Task: estimate the r2SCAN meta-GGA result for Ga2RhNiLa (P4/nmm, #129).
Answer: average Bader charge of La 1.57 e, average Bader charge of Ni -0.53 e, average Bader charge of Rh -1.17 e and average Bader charge of Ga 0.06 e

Q: What does r2SCAN meta-GGA give for Y6P2NS3 (C2/m)?
A: The average Bader charge of Y is 1.80 e, the average Bader charge of P is -2.02 e, the average Bader charge of N is -2.07 e and the average Bader charge of S is -1.56 e.

Task: estimate the r2SCAN meta-GGA result for Cu2Pd2Sc (C2/m, #12).
Answer: average Bader charge of Sc 1.63 e, average Bader charge of Pd -0.69 e and average Bader charge of Cu -0.13 e

Q: What does r²SCAN+rVV10 give for GaCu3Te4 (R3m, #160)?
A: The average Bader charge of Cu is 0.20 e, the average Bader charge of Ga is 0.62 e and the average Bader charge of Te is -0.31 e.

Q: What does r2SCAN meta-GGA give for ZnPt3Zr2 (P4mm, #99)?
A: The average Bader charge of Zr is 1.83 e, the average Bader charge of Pt is -1.24 e and the average Bader charge of Zn is 0.06 e.

Q: What does r²SCAN+U give for RbWO8P2 (P21/c, #14)?
A: The average Bader charge of Rb is 0.91 e, the average Bader charge of W is 2.93 e, the average Bader charge of P is 3.89 e and the average Bader charge of O is -1.45 e.

Task: estimate the r2SCAN meta-GGA result for PtRhNb2 (I4/mmm, #139).
Answer: average Bader charge of Nb 1.09 e, average Bader charge of Rh -0.82 e and average Bader charge of Pt -1.35 e

Q: What does r²SCAN+rVV10 give for SnAg2BaTe3Se (P1, #1)?
A: The average Bader charge of Ag is 0.17 e, the average Bader charge of Ba is 1.46 e, the average Bader charge of Sn is 0.92 e, the average Bader charge of Te is -0.63 e and the average Bader charge of Se is -0.84 e.

Q: What does r2SCAN meta-GGA give for AlZnHf4C2 (P-6m2, #187)?
A: The average Bader charge of Hf is 1.61 e, the average Bader charge of Zn is -1.03 e, the average Bader charge of Al is -0.90 e and the average Bader charge of C is -2.25 e.

Q: What does r2SCAN meta-GGA give for Sr6CuC2N7 (P21/c, #14)?
A: The average Bader charge of Sr is 1.47 e, the average Bader charge of Cu is 0.07 e, the average Bader charge of C is 1.58 e and the average Bader charge of N is -1.72 e.

Q: What does r2SCAN meta-GGA give for Al14GaMg (Amm2, #38)?
A: The average Bader charge of Mg is 1.56 e, the average Bader charge of Ga is -0.99 e and the average Bader charge of Al is -0.04 e.

Q: What does r2SCAN meta-GGA give for Au2SrBa2 (P4/mbm, #127)?
A: The average Bader charge of Ba is 1.11 e, the average Bader charge of Sr is 0.79 e and the average Bader charge of Au is -1.50 e.

Task: estimate the r2SCAN meta-GGA result for LaRhB2O6 (R-3, #148).
Answer: average Bader charge of La 2.29 e, average Bader charge of Rh 1.48 e, average Bader charge of B 2.41 e and average Bader charge of O -1.43 e

Task: estimate the r2SCAN meta-GGA result for Au3PtY2 (Pmm2, #25).
Answer: average Bader charge of Y 1.84 e, average Bader charge of Pt -1.16 e and average Bader charge of Au -0.84 e

Task: estimate the r²SCAN+rVV10 result for C15H18N2O2 (P1, #1).
Answer: average Bader charge of C 0.24 e, average Bader charge of H 0.08 e, average Bader charge of O -1.25 e and average Bader charge of N -1.34 e

Task: estimate the r²SCAN+rVV10 result for Cs5Mn2S6 (C2/c).
Answer: average Bader charge of Cs 0.80 e, average Bader charge of Mn 1.21 e and average Bader charge of S -1.07 e

Q: What does r²SCAN+U give for InFeNa2O4 (P2/m, #10)?
A: The average Bader charge of Na is 0.86 e, the average Bader charge of Fe is 1.88 e, the average Bader charge of In is 1.88 e and the average Bader charge of O is -1.37 e.

Task: estimate the r²SCAN+rVV10 result for C14H8O3 (C2/c).
Answer: average Bader charge of C 0.21 e, average Bader charge of H 0.08 e and average Bader charge of O -1.18 e

Q: What does r2SCAN meta-GGA give for Cu3Au-type Ir3Nb?
A: The average Bader charge of Nb is 1.68 e and the average Bader charge of Ir is -0.56 e.

Task: estimate the r2SCAN meta-GGA result for In2Pd4YLa (P-6m2, #187).
Answer: average Bader charge of La 1.54 e, average Bader charge of Y 1.76 e, average Bader charge of Pd -0.95 e and average Bader charge of In 0.25 e

Q: What does r²SCAN+rVV10 give for CaRbBr3 (Pnma, #62)?
A: The average Bader charge of Rb is 0.86 e, the average Bader charge of Ca is 1.56 e and the average Bader charge of Br is -0.81 e.

Task: estimate the r2SCAN meta-GGA result for Ir3Rh2S8 (C2/m, #12).
Answer: average Bader charge of Rh 0.56 e, average Bader charge of Ir 0.62 e and average Bader charge of S -0.37 e

Q: What does r2SCAN meta-GGA give for Sc4AsP2S (P2/m, #10)?
A: The average Bader charge of Sc is 1.70 e, the average Bader charge of As is -1.69 e, the average Bader charge of P is -1.81 e and the average Bader charge of S is -1.48 e.

Q: What does r2SCAN meta-GGA give for RhZrSc3 (C2/m, #12)?
A: The average Bader charge of Sc is 1.16 e, the average Bader charge of Zr is -0.94 e and the average Bader charge of Rh is -2.44 e.

Task: estimate the r2SCAN meta-GGA result for VRhPt2 (Amm2).
Answer: average Bader charge of V 1.39 e, average Bader charge of Rh -0.23 e and average Bader charge of Pt -0.58 e

Task: estimate the r²SCAN+rVV10 result for C12H8Br2CoN4 (Pnnm, #58).
Answer: average Bader charge of Co 1.19 e, average Bader charge of C 0.36 e, average Bader charge of N -1.29 e, average Bader charge of H 0.11 e and average Bader charge of Br -0.62 e

Task: estimate the r2SCAN meta-GGA result for Cr2DySi2 (I4/mmm, #139).
Answer: average Bader charge of Dy 1.56 e, average Bader charge of Cr 0.44 e and average Bader charge of Si -1.22 e

Task: estimate the r2SCAN meta-GGA result for Cr2MnAl (Immm).
Answer: average Bader charge of Cr 0.00 e, average Bader charge of Mn -0.35 e and average Bader charge of Al 0.34 e

Task: estimate the r2SCAN meta-GGA result for Mg2Ni3P (R-3m).
Answer: average Bader charge of Mg 1.60 e, average Bader charge of Ni -0.74 e and average Bader charge of P -0.97 e

Q: What does r²SCAN+rVV10 give for Sn6TeSe3S2 (C2/m, #12)?
A: The average Bader charge of Sn is 0.91 e, the average Bader charge of Te is -0.70 e, the average Bader charge of Se is -0.89 e and the average Bader charge of S is -1.03 e.

Q: What does r2SCAN meta-GGA give for GaPSeS3 (P1)?
A: The average Bader charge of Ga is 1.24 e, the average Bader charge of P is 1.28 e, the average Bader charge of Se is -0.38 e and the average Bader charge of S is -0.71 e.

Task: estimate the r2SCAN meta-GGA result for Sn3GaAg12 (P4/mmm, #123).
Answer: average Bader charge of Ag -0.09 e, average Bader charge of Ga 0.25 e and average Bader charge of Sn 0.26 e